crystal	lab value	functional	longitudinal speed of sound in a polycrystal [km/s]	transverse speed of sound in a polycrystal [km/s]	elastic Debye temperature [K]
NaCl-type indium monophosphide	InP (F-43m): transverse speed of sound = 3.1 km/s, Debye temperature = 321 K; InP (zincblende, F-43m): longitudinal speed of sound = 5.13 km/s (300 K)	PET-OMAD-S (machine-learned potential)	4.689	2.523	307.1